Simulation summary

transition-state theory on ωB97M-V//r2SCAN+rVV10 run on amorphous HfO2 with 6.7 OH per nm², reaction C6H4N3* + H2O → benzotriazole + OH* at a full inhibitor layer of benzotriazole (bound by benzotriazole + OH* → C6H4N3* + H2O; 4.2 per nm²), 1.19 nm² cell, gas at 10 Pa (remark: r2SCAN+rVV10 missed its lab check on layers' densities and losses; one patch of a glass that a learned potential made; the loss may only thin the layer) finished: log10 of the site-normalized net reaction rate in s⁻¹ at 150 °C, with competing channels neglected = 2.6, log10 of the site-normalized net reaction rate in s⁻¹ at 250 °C, with competing channels neglected = 3.4, log10 of the site-normalized net reaction rate in s⁻¹ at 350 °C, with competing channels neglected = 3.8, log10 of the site-normalized net reaction rate in s⁻¹ at 450 °C, with competing channels neglected = 4.0